Crystal; Symmetry; Case; Functional; Remark; Result
CaTiN2; #166; -; DFT (r2SCAN); -; formation energy -1.60 eV/atom
Ca4Zr3O10; #61; (010) surface plane; DFT (r2SCAN); -; surface energy 1.28 J/m2
TlPr3O6; #36; -; DFT (r2SCAN); with a line 76% as strong at 56 cm⁻¹; strongest Raman line above 50 cm⁻¹ 497 cm⁻¹
Sc8N5; #166; (0001) surface plane; DFT (r2SCAN); -; surface energy 1.93 J/m2
NaLiAs2S4; P1; -; r²SCAN+rVV10; -; bulk modulus 26 GPa
perovskite Mn2CrSbO6; -; -; DFT (r2SCAN); -; "density 5.96 g/cm³; energy above competing phases 83 meV/atom; cohesive energy 4.87 eV/atom"
Zn4Al2O7; #194; -; DFT (r2SCAN); -; volume 10.7 Å³/atom
CaCu2In; #225; -; DFT (r2SCAN); -; "shear modulus 20 GPa; Young's modulus 54 GPa"
Na2CuO2; #36; -; DFT (r2SCAN); -; bulk modulus 74 GPa
Zr5Sn3; #193; -; r²SCAN+rVV10; -; "width of the hyperbolic range of photon energy 0.00 eV; chroma C* 7; lightness L* 77; redness a* -2; yellowness b* 7; least plasma energy over polarisations 2.11 eV"
SrNb2O6 (strontium metaniobate); #20; -; DFT (r2SCAN); -; net magnetic moment 0.00 μB/atom
Nd5Sb3; #193; -; DFT (r2SCAN); -; phonon-limited resistivity at 300 K 70.5 μΩ cm
Sr8Sb4OF2; #139; wavelength: 193; HSE06 with independent particles, at long wavelengths; -; "long-wave refractive index by independent particles on HSE06's bands 2.69; long-wave birefringence by independent particles on HSE06's bands 0.060"
KLaSe2; #166; -; DFT (r2SCAN); -; "shear modulus 21 GPa; Young's modulus 53 GPa"
Li3LaBi2; #164; -; hybrid DFT (HSE06); -; "calculated least direct gap 1.06 eV; density 6.59 g/cm³; energy above competing phases -31 meV/atom"
V5AlC2; #71; (121) surface plane; DFT (r2SCAN); -; work function 4.23 eV
N-melilite (Y2Si3O3N4); -; -; DFT (r2SCAN); -; volume 11.8 Å³/atom
Sc8RuAg2; #12; -; DFT (r2SCAN); -; "resistivity times mean free path 91.1 10⁻¹⁶ Ω m²; resistivity times mean free path, along the best axis 74.4 10⁻¹⁶ Ω m²; resistivity times mean free path, along the worst axis 128.8 10⁻¹⁶ Ω m²; spin polarisation of the current, negative for the minority spin 0.00 %"
InSn2S4; Cmmm; -; DFT (r2SCAN); -; bulk modulus 53 GPa
NaInSe2; #122; -; r²SCAN+rVV10; -; "shear modulus 6 GPa; Young's modulus 18 GPa"
sulvanite-type Cu3TaS4; P-43m; bands: hse06, direction: fastest, kelvin: 300, field: 100, length: 50, deformation: 0.5; ensemble Monte Carlo (on r²SCAN's valleys corrected by HSE06, with an input set by hand); with an input chosen by hand; "maximum drift velocity of electrons 0.50 10⁷ cm/s; field at which electrons reach 90% of their maximum velocity 80 kV/cm; drift velocity of electrons at 100 kV/cm 0.48 10⁷ cm/s; mean energy of electrons at 100 kV/cm 0.102 eV; mean velocity of electrons over their first 50 nm at 100 kV/cm 0.483 10⁷ cm/s; electron mobility along the field by Monte Carlo 120 cm²/(V s)"
SrMgCr(PO4)2; #2; -; hybrid DFT (HSE06); -; "highest vibration at Γ, without the longitudinal shift, in HSE06 1171 cm⁻¹; strength of the strongest infrared line in HSE06 976 km/mol per formula unit; strength per volume of all the infrared lines in HSE06 52.70 km/mol per Å³; share of the strongest infrared line in the strength of all, in HSE06 12 %"
Sr2Pt2Cu; #71; -; DFT (r2SCAN); -; volume 22.7 Å³/atom
Ni2FeO2(BO3); #55; -; r²SCAN+U; -; "largest atomic moment 3.96 μB; magnetisation 0.41 T; lead of parallel spins over the best other order -46 meV per magnetic atom"
Ag2HgSiO4; #42; -; r²SCAN+rVV10; -; formation energy -1.25 eV/atom
Sc2NiS; #63; -; r²SCAN+rVV10; -; formation energy -1.29 eV/atom
La2ZrO5; #62; (101) surface plane; DFT (r2SCAN); -; ionization energy 5.21 eV
In2TeO6 (indium tellurate); #150; -; r²SCAN+rVV10; -; net magnetic moment 0.00 μB/atom
SrSiF6 (strontium hexafluorosilicate); #166; -; r²SCAN+rVV10; -; formation energy -3.86 eV/atom
Mg3TeO6; R-3; temperature: 300, mass of: Mg, mass: 141.0; Boltzmann equation in the hybrid HSE06, with Mg's mass set to 141; -; "share of the lattice thermal conductivity that is tunnelling between modes at 300 K by the Boltzmann equation in HSE06, with one element's mass changed 6.86 %; share of the heat-carrying phonons' scattering that is by four-phonon collisions at 300 K by the Boltzmann equation in HSE06, with one element's mass changed 8.3 %; free path beyond which half of the heat is carried at 300 K by the Boltzmann equation in HSE06, with one element's mass changed 68.4 nm; lattice thermal conductivity along a at 300 K by the Boltzmann equation in HSE06, with one element's mass changed 5.86 W/(m K); lattice thermal conductivity along b at 300 K by the Boltzmann equation in HSE06, with one element's mass changed 5.86 W/(m K); lattice thermal conductivity along c at 300 K by the Boltzmann equation in HSE06, with one element's mass changed 5.26 W/(m K)"
YHf3N4; #65; -; DFT (PBEsol); -; volume 12.0 Å³/atom
Cu2CoSiO5; #12; -; r²SCAN+U, with HSE06's ε∞; -; "highest vibration at Γ, with the longitudinal shift 1015 cm⁻¹; static birefringence 0.263"